Computed values

At the PBEsol+DMFT level, Ir$_3$V$_3$Ge$_2$Si (P$\bar{6}$2m) shows a largest lasting moment of a d shell in the paramagnet of 1.527 μB, a largest instantaneous moment of a d shell of 2.337 μB and a mass enhancement of the quasiparticles of 2.667.

According to PBEsol+DMFT, TaTiW4 (C2/m) has a largest lasting moment of a d shell in the paramagnet of 0.095 μB, a largest instantaneous moment of a d shell of 1.586 μB and a mass enhancement of the quasiparticles of 1.030.